Simulation summary

According to PET-OMat-S (machine-learned potential), tetragonal MgSnN$_2$ (P$\bar{4}$m2, No. 115) has a lowest ω$_{opt}$(Γ) (< 0 if imaginary) of 192.2 cm^-1.

At the DFT-PBE level, B1 InN (+0.75% equibiaxial strain in (001)) shows an elastic strain energy of 1.065 meV per atom and a direction-averaged in-plane stress σ$_{ip}$ (positive for tension) of 1.859 GPa.